Calculated properties

[Boltzmann transport at a constant relaxation time (r²SCAN's bands fitted to HSE06's, with spin-orbit coupling)] InSbSe4 (P2/m, #10), temperature: 900, bands: hse06: thermopower of the undoped material at 900 K = -35 uV/K